Calculated properties

| Formula | Symmetry | Case | Method | Result |
|---|---|---|---|---|
| orthorhombic ZrP2O7 (zirconium pyrophosphate) | Pnnm | (001)-oriented surface, film thickness 8.2 Å | DFT-r2SCAN | mean nearest-neighbour (NN) spacing 1.568 Å; separation of the film's two opposite outermost atomic planes 7.907 Å; closest atom–atom distance 1.453 Å |
| Co2N | P-31m | (11-20) surface, 9.3 Å film | DFT-PBEsol | mean nearest-neighbour (NN) spacing 1.833 Å; separation of the film's two opposite outermost atomic planes 8.018 Å; closest atom–atom distance 1.776 Å |
| CrAl12 | Im-3 | (001) surface, 3.7 Å film | DFT-r2SCAN | mean nearest-neighbour (NN) spacing 2.677 Å; separation of the film's two opposite outermost atomic planes 2.801 Å; closest atom–atom distance 2.670 Å |
| Nb3Ti3Zr | - | slab cut parallel to the (001) plane, around 15 Å in thickness, indices relative to the ordered structure's axes, outermost Zr exchanged for Sc | DFT-PBEsol | mean nearest-neighbour (NN) spacing 2.712 Å; thickness excluding van der Waals radii 13.95 Å; separation between a replacement atom and the closest atom in the rest of the thin film 2.903 Å |